## zirconium-doped wurtzite Zn0.67Mg0.33O (4.17% of the cation sites) with 4.17% compensating cation vacancies, zero pressure, one Zn28Mg16Zr2O48 SQS, single-domain state
HSE06 results
remark: not checked against measurements
elastic constant C11: 186 GPa
elastic constant C12: 105 GPa
elastic constant C13: 89 GPa
elastic constant C33: 137 GPa
elastic constant C44: 48 GPa

## pre-reactive complex of the abstraction PtCl2(CO)2 + SiCl3 → PtCl(CO)2 + SiCl4 in the gas phase, total electron spin 1/2
PBE0-D3(BJ)//ωB97X-D3(BJ) results
remark: not checked against measurements; strong spin-orbit coupling is left out
enthalpy at 298 K relative to the separated reactants: -66.9 kJ/mol

## bare W(110), reaction MoCl5 → MoCl4* + Cl* at a full inhibitor layer of butylphosphonic acid (bound by BuPO3H2 → PC4H10O3* + ½ H2; 5.4 per nm²), 1.48 nm² cell
optB88-vdW//r²SCAN+rVV10 results
remark: not checked against measurements; a product has no bond to the surface, and might desorb; other bonds change too
reaction energy (from the separated reactants to the adsorbed products): -1.37 eV

## extra Cu atom in phosphosilicate glass with one P to eight Si, q = +2, average of the lowest-energy sites of the cells
r2SCAN results
remark: this method missed its lab check; the glass is a bond-switching model
distance from Cu to its nearest atom: 1.85 Å

## wurtzite Al0.83Sc0.17N with Ga on 50% of the cation sites, stress-free, one quasi-random Ga24Al16Sc8N48 cell, uniform polarization reversal through the layered hexagonal structure
r²SCAN+rVV10 results
spontaneous polarization (half the charge switched along c): 126.3 μC/cm²
mean travel of the anions relative to the cations: 1.210 Å
effective charge of an anion over its travel: -2.98 e

## bare NiAl(110), C atom (bonded to H and 2 C, and to Ni of the surface) of intact adsorbed MgCp2, coverage 1.08 per nm²
r²SCAN+rVV10 results
remark: partly dissociated, with a bond stretched by over 18%
bond length C-H: 1.09 Å
shortest bond length C-C: 1.43 Å
longest bond length C-C: 1.45 Å
bond length C-Ni (to the surface): 2.13 Å
height above the adsorbate-free surface's top heavy atom: 2.1 Å

## clean Ru(0001) surface, reaction [C6H15O3Si]* + Ru(dmbd)(CO)3 → [C6H15O3Si]Ru(dmbd)(CO)2* + CO (Ru(dmbd)(CO)3 = tricarbonyl(2,3-dimethylbutadiene)ruthenium) at a full inhibitor layer of trimethoxy(propyl)silane (bound by Si(nPr)(OMe)3 → SiC6H15O3* + ½ H2; 1.9 per nm²), slab cell with a surface area of 1.57 nm²
r²SCAN+rVV10 results
remark: not checked against measurements
transition-state energy (relative to the separated reactants): 1.21 eV
activation barrier (from the adsorbed state): 1.77 eV
reaction energy (from the separated reactants to the adsorbed products): 1.04 eV
reaction energy (from the separated reactants to the separated products): 1.22 eV

## dissociative attachment process e + GeFBr3 → F⁻ + GeBr3 in the gas phase
B2GP-PLYP-D3(BJ)//ωB97X-D3(BJ) results
remark: not checked against measurements
thermochemical threshold energy at 0 K: 1.57 eV

## bixbyite yttrium oxide, arsenic on the oxygen site (As_{O})
HSE06 results
remark: an unsure finite-size correction; the host's gap may be too narrow; not checked against measurements
transition level above valence band (+5/+3): 1.95 eV
transition level below conduction band (+5/+3): 3.70 eV

## Si4O5N2 layer on Si(001), Si dangling bond (backed by three Si, a centre of the Pb family) near the interface, 0.9 Å into the Si from interface 1, total charge +1, reaction: Si-H + H on an anion → bare Si + H2
r2SCAN results
remark: one path at one site in one model; the H2 is bound to the site; only H's modes are counted; the same calculation in HSE06 missed its lab check
zero-point correction to the forward barrier (with hydrogen): -0.170 eV
zero-point correction to the forward barrier (with deuterium): -0.120 eV
zero-point correction to the reverse barrier (with hydrogen): -0.016 eV
zero-point correction to the reverse barrier (with deuterium): -0.012 eV
zero-point correction to the reaction energy (with hydrogen): -0.154 eV
zero-point correction to the reaction energy (with deuterium): -0.109 eV

## gaseous RuO, name: ruthenium monoxide
PBE0-D3(BJ)//ωB97X-D3(BJ) results
remark: the triplet is spin-contaminated, so the true gap may differ much
electronic energy of the triplet relative to the quintet: 0.58 eV

## gas-phase reaction GaH(NMe2)2 → GaH(NMe2) + NMe2
a collision-limit estimate on ωB97M(2)//PBE0-D3(BJ) results
remark: not checked against measurements
log10 of an upper bound on the high-pressure rate constant in s⁻¹ (200 °C): -15.6
log10 of an upper bound on the high-pressure rate constant in s⁻¹ (300 °C): -9.4
log10 of an upper bound on the high-pressure rate constant in s⁻¹ (400 °C): -5.1

## gas-phase reaction Al(CH3CH(CH2)CH3)2I → Al(CH3CH(CH2)CH3)2 + I
a collision-limit estimate on CCSD(T)//PBE0-D3(BJ) with Lindemann falloff results
remark: not checked against measurements
log10 of an upper bound on the rate constant in s⁻¹ (300 °C, in 100 Pa of N2): -16.9

## gas-phase reaction ZrF3(OH) → ZrF2(OH) + F
PBE0-D3(BJ) results
Zr-F distance to the leaving ligand in the reactant: 1.901 Å
total Wiberg-Mayer bond order to the leaving ligand: 0.82
relaxed force constant of the bond that breaks: 392 N/m
Bader charge on the leaving ligand in the reactant: -0.71 e
electronic dissociation energy to unrelaxed fragments: 664 kJ/mol

## periclase (magnesium oxide), niobium on the magnesium site (Nb_{Mg}), N_defect = 1e20 cm^-3, charge state +3, free-carrier scattering omitted
r²SCAN + T-matrix and Boltzmann transport results
remark: this method missed its lab check on dopants that give free carriers; the defect's scattering is probably a little low
lattice thermal conductivity at 200 K: 53.7 W/(m K)
lattice thermal conductivity at 400 K: 28.9 W/(m K)
lattice thermal conductivity at 600 K: 19.7 W/(m K)

## gaseous MoOCl(OH)⁻, doublet, anion of: chloro(hydroxo)oxomolybdenum
ωB97X-D3(BJ) results
shortest Mo-O distance (center to ligand): 1.676 Å
longest Mo-O distance (center to ligand): 1.954 Å
Mo-Cl distance: 2.351 Å
Cl-Mo-O angle: 119 degrees
O-Mo-O angle: 122 degrees

## cubic aluminum (Al) [#225], substitutional Bi on the Al site at the 1/2⟨110⟩ edge dislocation, 1/2⟨110⟩(111) slip system, dislocation line along ⟨112⟩, one defect every 9.8 Å along the dislocation
PBEsol results
distance from Bi to its nearest atom (in the bulk): 2.97 Å
Löwdin charge of Bi (in the bulk): 0.32 e

## splitting of CH2C(O)O* into co-products CH2* and CO2* on the (111) face of copper
optB88-vdW//rev-vdW-DF2 results
remark: the same calculation in rev-vdW-DF2 missed its lab check
activation barrier from the adsorbed reactant: 1.11 eV

## amorphous In-Ga-Zn oxide (In:Ga:Zn = 1:2:1), O atom (bonded to 2 In and 2 Ga; 3.16 Å from the defect) at an O vacancy (charge +2; the missing O was bonded to 3 Ga; nearest metals Ga at 2.5 Å, Ga at 2.6 Å, Ga at 2.8 Å, Zn at 3.5 Å and Ga at 3.6 Å)
HSE06 on r²SCAN geometries results
remark: such values missed their lab check; a learned potential made the glass; includes a lasting rearrangement of the glass
quadrupole coupling C_Q of ¹⁷O: -2.65 MHz

## clean Ir(111) surface, C atom (bonded to 2 H and 2 C; C-C 1.52 Å) of intact adsorbed BuSH, adsorbed at a surface density of 0.98 × 10¹⁴ per cm²
RPBE ΔSCF on r²SCAN+rVV10 geometries results
remark: not checked against measurements
core-level C 1s binding-energy shift (relative to C bonded to 2 H and 2 C in gaseous BuSH, 1.52 and 1.53 Å from its heavy neighbours, after adding the adsorbate-free surface's work function): -0.86 eV

## amorphous HfO2 with 6.7 OH/nm², reaction O-[C5H13O2Si]* + Hf(OtBu)4 → O-Hf(OtBu)3* + [C5H13O2Si]OtBu* (Hf(OtBu)4 = tetrakis(tert-butoxo)hafnium) at a full inhibitor layer of trimethoxy(propyl)silane (bound by Si(nPr)(OMe)3 + H* → SiC5H13O2* + CH4O; 2.5 per nm²), slab cell with a surface area of 1.19 nm²
r²SCAN+rVV10 results
remark: not checked against measurements; one patch of a glass that a learned potential made; other bonds change too
reaction energy (from the separated reactants to the adsorbed products): 1.07 eV

## H-capped silicon (100)-(2×1) surface, one H on each atom of the dimers, reaction [C4H9O3P]H* + Hf(NMe2)4 → [C4H9O3P]Hf(NMe2)3* + HNMe2 (Hf(NMe2)4 = tetrakis(dimethylamido)hafnium) at a full inhibitor layer of butylphosphonic acid (bound by BuPO3H2 + H* → PC4H10O3* + H2; 5.1 per nm²), less one molecule per cell,, supercell area 1.18 nm², p_gas = 10 Pa
transition-state theory on optB88-vdW//r²SCAN+rVV10 results
remark: not checked against measurements; with estimated vibrations
log10 of the net rate per site in s⁻¹, ignoring competing reactions (150 °C): -11.4
log10 of the net rate per site in s⁻¹, ignoring competing reactions (250 °C): -10.4
log10 of the net rate per site in s⁻¹, ignoring competing reactions (350 °C): -9.7

## amorphous In-Ga-Zn oxide (In:Ga:Zn = 1:3:6), O atom (neighbours Ga at 1.90 Å (which has 3 O), Ga at 1.91 Å (4 O), Zn at 2.03 Å (4 O), Zn at 2.36 Å (4 O); 2.59 Å from the defect) at an O vacancy (charge +1; the missing O was bonded to 2 Ga and 1 Zn; nearest metals Ga at 1.7 Å, Ga at 1.7 Å, Zn at 2.0 Å, Zn at 3.1 Å and Zn at 3.5 Å)
LAK on r²SCAN geometries results
remark: not checked against measurements; a learned potential made the glass; this form is never the stable one in HSE06
isotropic ¹⁷O hyperfine coupling: -83.0 MHz
principal ¹⁷O hyperfine value (smallest in size): -75.0 MHz
principal ¹⁷O hyperfine value (middle in size): -75.0 MHz
principal ¹⁷O hyperfine value (largest in size): -99.0 MHz

## amorphous In-Ga oxide (In:Ga = 3:1), In atom (bonded to 6 O; 2.69 Å from the defect) at interstitial H (charge -1; as a hydroxyl; nearest metals In at 2.6 Å, In at 2.7 Å, In at 2.8 Å, In at 2.9 Å and In at 3.1 Å)
LAK on r²SCAN geometries results
remark: such values missed their lab check, which had only other elements; a learned potential made the glass; it may ionize in a larger cell; metals trap two of the electrons, and in HSE06 such forms are almost never as stable as charge +1; the sign means little, as η is near 1
quadrupole coupling C_Q of ¹¹⁵In: -228 MHz